{"compound": "GaAuCa2", "space_group": "P4/mmm", "system": "neutral gold-on-calcium antisite, supercell of 32 atoms", "method": "r²SCAN", "electronic DOS in a window of about ±0.4 eV centered on the Fermi energy [states/eV per atom]": 0.485}
{"compound": "Co2B", "space_group": "I4/mcm", "system": "V substituting for Co, 25% V", "method": "vdW-DF-cx", "electronic DOS in a window of about ±0.4 eV centered on the Fermi energy [states/eV per atom]": 1.002, "DOS spin polarization near E_F [%]": -13.84, "total magnetic moment per cell [μB]": 2.145, "largest single-site spin moment (m_max) [μB]": 0.779}
{"compound": "In2GaAl4P7", "space_group": "Cm", "system": "neutral Ga-on-Al antisite (site 3 of 4), 28-atom cell, from the pure elements", "method": "MACE-MPA-0 (machine-learned potential)", "ΔE_f [eV]": 0.4}
{"compound": "TaMgSrBaO6", "space_group": "F-43m", "system": "neutral oxygen vacancy, 40-atom supercell, elemental reference states", "method": "SevenNet-l3i5 (machine-learned potential)", "ΔE_f [eV]": -0.3}